Calculations on PuNF [R-3m] with r²SCAN yield a saturation magnetisation μ_0M_s of 1.10 T.